{"compound": "SrNiSb", "space_group": "P-6m2", "method": "phonons alone in r2SCAN, at 300 K", "electron mean free path λ at room temperature (r2SCAN) [nm]": 7.8}
{"compound": "Zn2NF", "space_group": "P212121", "method": "DFT-HSE06", "computed band gap [eV]": 2.84, "measured": "Zn2NF (phase not stated): band gap = 2.8 eV"}
{"compound": "GaSeI", "space_group": "Pmn21", "method": "DFT-r2SCAN", "electronic dielectric permittivity ε_el (r2SCAN meta-GGA)": 5.88}
{"compound": "KBaSb2O6", "space_group": "Fm-3m", "method": "DFT-r2SCAN", "heat of formation [eV per atom]": -1.97}